Formula	Symmetry	Case	Method	Remark	Formation energy [eV]
In5GaAl2As8	Pm	neutral In vacancy (site 5 of 5), 32-atom cell, from the pure elements	r2SCAN+D4	doubtful: it includes the strain energy of another functional's geometry	3.83
TaWSi	Pnma	neutral Ta-on-Si antisite, 24-atom cell, from the pure elements	MACE-MPA-0 (machine-learned potential)	-	3.11
Pt5AlSn	P4/mmm	neutral Sn-on-Pt antisite (11-fold site), 28-atom cell, from the pure elements	DFT (LDA)	doubtful: it includes the strain energy of another functional's geometry	-0.44
Ta3Mo5	I4mm	neutral vacant Mo site (VMo) (site 4 of 4), 32-atom cell, Mo-rich	MACE-MPA-0 (machine-learned potential)	-	3.53